Calculated properties

[r2SCAN] ZnCr2O7 (P21, monoclinic): electron density-of-states effective mass = 7.4 mₑ, effective conduction band density of states (300 K) = 5e+20 cm^-3, energy separation between the two lowest conduction bands = 0.00 eV, hole effective mass = 5.0 mₑ, hole density-of-states effective mass = 8.1 mₑ, effective DOS Nv (T = 300 K) = 5.8e+20 cm^-3